Calculated properties

Compound, System, Theory, Remark, Ea from the adsorbed reactant [eV]
the reaction CH2C(C)O* → CH2* + CCO* on Ru(0001), -, optB88-vdW//rev-vdW-DF2, the same calculation in rev-vdW-DF2 missed its lab check, 0.61
reaction Mo(N(CH3)2)4* → Mo(CH3NCH2)(N(CH3)2)3* + H* on Mo(110) precovered with 3.4 N(CH3)2 per nm², 1.75 nm² cell, RPBE//rev-vdW-DF2, "the barrier may be too low, as DFT didn't follow the whole path; the reactant is unbound in this method, so this means little", 0.27